{"compound": "SrMoO4", "space_group": "C2/c", "method": "r²SCAN", "mean distance from the Sr site to its 2 nearest neighbours [Å]": 2.609}